* Et2S adsorbed on bare Cu(111), adsorbed without dissociation, 1.14/nm²: vdW-DF2 (remark: the same calculation in r2SCAN+rVV10 missed its lab check) adsorption energy, negative when adsorption is favourable -0.65 eV
* Hf(NMe2)4 adsorbed on a free sheet of graphene, adsorbed without dissociation, 0.77/nm²: r2SCAN+rVV10 (remark: not checked against measurements) adsorption energy, negative when adsorption is favourable -0.68 eV